First-principles data

compound  symmetry  system  functional  remark  result
trifluoroacetylacetone (enol) adsorbed on bare anatase TiO2(101)  -  not dissociated, surface concentration 0.86E14 cm-2  r²SCAN+rVV10  -  shortest bond from adsorbate O to surface Ti 2.19 Å; largest change in O-H bond length on adsorption -0.048 Å; largest change in C-O bond length on adsorption 0.012 Å; largest change in C-C bond length on adsorption -0.011 Å
β-Si₃N₄  P6₃/m, hexagonal  C in an interstitial position, q = +3, point group Cs  HSE06 at r²SCAN's lattice  -  mean distance from C to 3 N neighbours (for the defect's C) 1.425 Å
third transition state in the aqueous cleavage of the Ge-Si bond of Ge(SiH3)(OH)2-SiH3 (a cluster model of SiGe) by HF with H3O⁺  -  3 further explicit waters, etchant at 1 mol/L, its parts already together, associative path; at this point: 2 H transfers  B3LYP-D4/C-PCM  -  Ge-Si distance (bond to the leaving group) 4.066 Å; magnitude of the imaginary frequency 714 cm-1
TaPt₃  P2₁/m, monoclinic  r²SCAN geometry, a < b < c setting  LAK  -  mean Fermi velocity 4.23 ×10⁵ m/s
dimer-reconstructed Si(100)-(2×1) surface with each dimer atom capped by one Cl  -  etch step (*Si)2(*SiCl)SiCl + H(g) → (*Si)2SiHCl + *SiCl• (H• breaking the Si-Si dimer bond), 1.18 nm^2 surface supercell  HSE06-D3(BJ)//r²SCAN+rVV10  not checked against measurements  adsorption energy before reaction (negative if bound) -0.03 eV; reaction energy (from the separated reactants to the product) -1.22 eV
bare Mo(110) slab  -  surface Mo atom (bonded to 10 Mo, and to O of the adsorbate; level with the adsorbate-free surface's top heavy atom; one of 2 alike) beside reacted N2O (split into N2 (on Mo) and O (on Mo)), surface coverage 0.89 nm⁻²  r²SCAN+rVV10  other products may be lower  shortest bond length Mo-Mo 2.61 Å; longest bond length Mo-Mo 3.16 Å; bond length Mo-O (to the adsorbate) 2.01 Å
(Y_Al, O_N) defect pair at the 180° domain wall parallel to (10-10) in hexagonal wurtzite AlN  -  zigzag IDB* with a defect of charge +1 per 93 Å² of wall, located at (0.333, 0.667, 0) and (0.333, 0.667, -0.5) in non-polar parent coordinates  r²SCAN+rVV10  -  shortest bond of Y (at its best place at the wall) 2.13 Å; Bader charge of Y (at its best place at the wall) 1.98 e; shortest bond of O (at its best place at the wall) 1.88 Å; Bader charge of O (at its best place at the wall) -1.75 e; shortest bond of Y (in its preferred domain) 2.13 Å; Bader charge of Y (in its preferred domain) 1.98 e
a-SiO₂ with a surface OH coverage of 4.1 per nm²  -  reaction Ru(tmm)(CO)3 → Ru(tmm)(CO)2* + CO (Ru(tmm)(CO)3 = tricarbonyl(trimethylenemethane)ruthenium) at a full inhibitor layer of 2,2,6,6-tetramethyl-3,5-heptanedione (enol) (bound by Hthd + OH* → C11H19O2* + H2O; 1.4 per nm²), less one molecule per cell,, simulation cell cross-section 1.45 nm²  r²SCAN+rVV10  not checked against measurements; one patch of a glass that a learned potential made; the slab has a lower form  reaction energy (from the separated reactants to the adsorbed products) 0.54 eV; reaction energy (from the separated reactants to the separated products) 0.80 eV
gas-phase dissociation Rh(thd)⁻ → Rh + thd⁻  -  thd: 2,2,6,6-tetramethyl-3,5-heptanedionato  ωB97M-V//ωB97X-D3(BJ)  not checked against measurements; a ground state's spin is unsure; spin-contaminated; an atom's spin-orbit lowering may be too small  dissociation energy at 0 K 1.35 eV
Ru(0001) (clean surface)  -  (tert-butylimido)tris(dimethylamido)tantalum adsorbed on a full inhibitor layer of aniline (bound by aniline → C6H6N* + ½ H2; 1.9 per nm²), less one molecule per cell,, supercell area 1.57 nm², p_gas = 10 Pa  transition-state theory on optB88-vdW//r²SCAN+rVV10  not checked against measurements; with estimated vibrations  log10 of the equilibrium fractional coverage by the intact molecule, ignoring reactions (250 °C) 0.0
CH₃C(C)O adsorbed on RhSi(011) (MnP type, b < a < c setting) with Si termination  -  -  optB88-vdW//rev-vdW-DF2  the same calculation in rev-vdW-DF2 missed its lab check  formation energy (against CH4(g), H2O(g) and H2(g)) 3.06 eV
dissociative ionization of gaseous B(GeH₃)Cl₂ to BCl₂⁺ + GeH₃ + 2e⁻ by electron impact  -  -  PBE0-D3(BJ)//ωB97X-D3(BJ)  not checked against measurements  thermochemical threshold energy at 0 K 10.81 eV